compound; symmetry; system; method; result
ordered Ge0.25Si0.75O2; Cmmm, no. 65; neutral oxygen vacancy (site 3 of 3), 48-atom cell, from the pure elements; SevenNet-0+D3(BJ) (machine-learned potential); formation energy E_f 6.34 eV
Mo4Re; C2/m, no. 12; -; MACE-MPA-0 (machine-learned potential); average volume per atom 15.5 Å³/atom
CdNiSe2; R3m; -; PET-OMat-S (machine-learned potential); wavenumber of the lowest-lying optical phonon at the Brillouin zone centre (negative if imaginary) 45.06 cm⁻¹
InGaAlSb3; Imm2; (100) surface, 8.9 Å film; DFT-PBEsol; theoretical E_g (direct) 0.611 eV